Computed values

1. CsLi2AsBr6 (space group R-3): GAM mean electronic relative permittivity 3.428, long-wavelength refractive index (mean over directions) 1.851, birefringence (extraordinary less ordinary index) -0.222
2. cadmium aluminate (space group P-42m): DFT-PBEsol volume 13.1 Å³/atom
3. Pb5Ge2S5Se2 (space group R3m), using the Pb5Sn2S5Se2 cell parameters: DFT-HSE06 mean distance to the nearest neighbour 2.844 Å, mean distance from the Ge site to its 6 nearest neighbours 2.907 Å
4. SnGeSi2O8 (space group C2/m): DFT-HSE06 theoretical band gap 4.68 eV